Computed values

CaCoN (space group P42/mmc), at 300 K by r2SCAN => frequency below which heat is carried (50%) 134 cm-1, frequency below which heat is carried (90%) 317 cm-1